First-principles data

formula  symmetry  case  theory  remark  result
trigonal Sn5Ge3Si4  P3m1, No. 156  -  MACE-MPA-0 (machine-learned potential)  -  C44 22.84 GPa; ν (Hill average) 0.317; Vickers hardness (empirical model) 3.493 GPa
trigonal MoHfGe  P31m, No. 157  neutral V_Ge (next to 6 Hf and 3 Mo), 27-atom cell, from the pure elements  DFT-HSE06  doubtful: it includes the strain energy of another functional's geometry  defect formation enthalpy ΔHf 3.41 eV
trigonal Al2LaBaGe2  P-3m1, No. 164  (11-20)-oriented surface, 4.3 Å film  r2SCAN+SOC  doubtful: it includes the strain energy of another functional's geometry  surface energy per unit area 0.92 J m-2
orthorhombic TlRbCsSb  Imm2, No. 44  (1 0 0)-oriented surface, 4.6 Å film  DFT-PBEsol  -  ionisation energy 2.09 eV
monoclinic ordered Hf0.5Zr0.5Se0.5Te1.5  Cm, No. 8  two-dimensional (2D) nanosheet, 2 layers  rVV10  -  cleaving energy 0.42 J m-2
trigonal TaTiSi  P31m, No. 157  neutral Ta_Ti, 27-atom cell, from the pure elements  DFT-HSE06  doubtful: it includes the strain energy of another functional's geometry  defect formation enthalpy ΔHf 0.79 eV
YCoSi  P4/nmm  (100) surface, 5.9 Å film  DFT-r2SCAN  -  surface energy per unit area 1.76 J m-2
rhombohedral nickel stannate  R-3, No. 148  (10-11)-oriented surface, 8.6 Å film  WC  -  ionisation energy 5.86 eV
monoclinic Zn5Sc4Lu2Si  C2/m, No. 12  -  MACE-MPA-0 (machine-learned potential)  -  shear modulus (VRH average) 37.34 GPa; E_VRH 94.52 GPa; highest Γ-point phonon frequency of the simulation cell 248.2 1/cm; energy relative to the composition-weighted average of Sc6Zn5Si and Lu6Zn5Si in their Cmmm forms 6.013 meV atom⁻¹; ν (Hill average) 0.266; longitudinal sound speed in the polycrystalline material 4.286 km s⁻¹
KZnAs  P-6m2  Si substituting for As, 1 in 12  DFT-r2SCAN  doubtful  ΔE_sub 2.08 eV
tetragonal IrCr3V4  P4/mmm, No. 123  -  DFT-HSE06  -  electronic density of states near the Fermi level (within about 0.4 eV) 0.434 states/eV per atom
tetragonal GaZn2PN4  I-4, No. 82  (1 0 0)-oriented surface, 6.7 Å film  DFT-PBEsol  -  mean nearest-neighbour distance 1.760 angstrom; film thickness t from the outermost nuclear positions 6.448 angstrom; shortest interatomic contact 1.584 angstrom
tetragonal GaZnCuIr  I-4m2, No. 119  -  DFT-r2SCAN  -  volume 13.3 A^3/atom
Li2SrAsH  Cmcm  neutral H vacancy, 40-atom cell  MS-B86bl  -  net magnetic moment of the simulation cell (spin only) 1 μ_B; largest atomic spin magnetic moment 0.024 μ_B
monoclinic In6Cu4IrCo  C2/m, No. 12  -  vdW-DF  doubtful: it includes the strain energy of another functional's geometry  formation energy from the elements 0.25 eV/atom
trigonal ruthenium(III) iodide  P-31m, No. 162  two-dimensional (2D) nanosheet, 2 layers  HSE06+D3(BJ)  -  largest atomic spin magnetic moment 0.848 μ_B
monoclinic CoNb2Si2  C2/m, No. 12  (0 1 0)-oriented surface, 5.5 Å film  DFT-HSE06  -  computed bandgap energy 0.00 eV
monoclinic Pb2LiNaS3  Cm, No. 8  -  GAM  -  CBM effective mass 0.45 m_e
monoclinic MoTa2Ge2Si4  C2, No. 5  -  MACE-MPA-0 (machine-learned potential)  -  volume 14.6 A^3/atom
trigonal Co4Rh3Ru5  P3m1, No. 156  Pt_Rh (site 3 of 3), 11.1% Pt  r2SCAN+rVV10  -  electronic density of states near the Fermi level (within about 0.4 eV) 0.970 states/eV per atom; spin polarisation in the vicinity of the Fermi level -15.26 %; net magnetic moment of the simulation cell (spin only) 22.81 μ_B; largest atomic spin magnetic moment 2.051 μ_B
monoclinic Ca2Sr4SSe3Te2  C2/m, No. 12  -  SevenNet-0 (machine-learned potential)  -  formation energy from the elements -1.91 eV/atom
Mn4GaGe  Cmcm  -  DFT-r2SCAN  -  formation energy from the elements -0.11 eV/atom
Pd2Ge3  Pnma  (001) surface, 6.3 Å film  optB88-vdW  -  computed bandgap energy 0.00 eV
trigonal Zn2Ni2Ca3Sb4  P-3m1, No. 164  Hg_Zn, 1 in 6  optPBE-vdW  doubtful: it includes the strain energy of another functional's geometry  ΔE_sub 0.70 eV